Calculated properties

Q: What does r2SCAN+rVV10 give for monoclinic Y4GeBiTe2 (P2/m)?
A: The unscreened Drude plasma frequency ħω_p is 3.42 eV, the minimum unscreened plasma energy over polarizations is 3.32 eV, the first (lowest) plasmon energy is 0.92 eV, the width of the transparency window above the plasmon is 0.21 eV, the solar absorptance of an opaque sample is 62 % and the luminous transmittance T_lum for a 10 nm thin film is 38 %.

Q: What does r2SCAN give for tetragonal Sc4TiCo5 (P4/mmm)?
A: The unscreened Drude plasma frequency ħω_p is 4.12 eV, the minimum unscreened plasma energy over polarizations is 3.72 eV, the first (lowest) plasmon energy is 14.05 eV, the solar absorptance of an opaque sample is 49 %, the luminous transmittance T_lum for a 10 nm thin film is 22 % and the energy width ΔE of the hyperbolic window is 0.00 eV.

Task: estimate the r2SCAN result for Ti4AlAsN2 (P-6m2).
Answer: unscreened Drude plasma frequency ħω_p 2.90 eV, minimum unscreened plasma energy over polarizations 2.62 eV, first (lowest) plasmon energy 16.33 eV, solar absorptance of an opaque sample 44 %, luminous transmittance T_lum for a 10 nm thin film 20 % and energy width ΔE of the hyperbolic window 0.00 eV

Q: What does r2SCAN give for tetragonal LaRh2Zn2B (P4/mmm)?
A: The unscreened Drude plasma frequency ħω_p is 3.14 eV, the minimum unscreened plasma energy over polarizations is 2.87 eV, the first (lowest) plasmon energy is 9.21 eV, the solar absorptance of an opaque sample is 47 %, the luminous transmittance T_lum for a 10 nm thin film is 28 % and the energy width ΔE of the hyperbolic window is 0.00 eV.

Q: What does r2SCAN+rVV10 give for trigonal La2AsBr2 (P-3m1)?
A: The unscreened Drude plasma frequency ħω_p is 2.84 eV, the minimum unscreened plasma energy over polarizations is 0.53 eV, the first (lowest) plasmon energy is 1.33 eV, the interband absorption edge is 1.52 eV, the width of the transparency window above the plasmon is 0.19 eV and the solar absorptance of an opaque sample is 70 %.

Task: estimate the r2SCAN result for Y4AgSe2S (P2/m).
Answer: unscreened Drude plasma frequency ħω_p 3.12 eV, minimum unscreened plasma energy over polarizations 2.76 eV, first (lowest) plasmon energy 12.81 eV, localized surface plasmon resonance quality factor −ε_1/ε_2 at 633 nm 0.21, solar absorptance of an opaque sample 50 % and luminous transmittance T_lum for a 10 nm thin film 46 %

Q: What does r2SCAN+rVV10 give for orthorhombic BaAu6Bi2 (Immm)?
A: The unscreened Drude plasma frequency ħω_p is 4.15 eV, the minimum unscreened plasma energy over polarizations is 3.39 eV, the first (lowest) plasmon energy is 10.51 eV, the localized surface plasmon resonance quality factor −ε_1/ε_2 at 633 nm is 0.10, the solar absorptance of an opaque sample is 41 % and the luminous transmittance T_lum for a 10 nm thin film is 21 %.

Q: What does r2SCAN give for hexagonal TmNi2Al3 (P6/mmm)?
A: The unscreened Drude plasma frequency ħω_p is 4.17 eV, the minimum unscreened plasma energy over polarizations is 3.75 eV, the first (lowest) plasmon energy is 15.89 eV, the localized surface plasmon resonance quality factor −ε_1/ε_2 at 633 nm is 0.04, the solar absorptance of an opaque sample is 39 % and the luminous transmittance T_lum for a 10 nm thin film is 32 %.

Q: What does r2SCAN give for Ca3AuIn3Sn2 (P-62m)?
A: The unscreened Drude plasma frequency ħω_p is 2.95 eV, the minimum unscreened plasma energy over polarizations is 2.82 eV, the first (lowest) plasmon energy is 11.67 eV, the localized surface plasmon resonance quality factor −ε_1/ε_2 at 633 nm is 0.10, the solar absorptance of an opaque sample is 40 % and the luminous transmittance T_lum for a 10 nm thin film is 16 %.

Q: What does r2SCAN give for orthorhombic Ti2NbV2B6 (Cmmm)?
A: The unscreened Drude plasma frequency ħω_p is 3.32 eV, the minimum unscreened plasma energy over polarizations is 2.84 eV, the first (lowest) plasmon energy is 22.67 eV, the solar absorptance of an opaque sample is 44 %, the luminous transmittance T_lum for a 10 nm thin film is 22 % and the energy width ΔE of the hyperbolic window is 0.00 eV.

Task: estimate the r2SCAN result for hexagonal Nb4AuSnB2 (P-6m2).
Answer: unscreened Drude plasma frequency ħω_p 3.29 eV, minimum unscreened plasma energy over polarizations 2.19 eV, first (lowest) plasmon energy 18.21 eV, solar absorptance of an opaque sample 44 %, luminous transmittance T_lum for a 10 nm thin film 24 % and energy width ΔE of the hyperbolic window 0.00 eV

Q: What does r2SCAN give for tetragonal Y2Pd4CuP3 (P-4m2)?
A: The unscreened Drude plasma frequency ħω_p is 3.81 eV, the minimum unscreened plasma energy over polarizations is 2.68 eV, the first (lowest) plasmon energy is 15.34 eV, the localized surface plasmon resonance quality factor −ε_1/ε_2 at 633 nm is 0.09, the solar absorptance of an opaque sample is 47 % and the luminous transmittance T_lum for a 10 nm thin film is 36 %.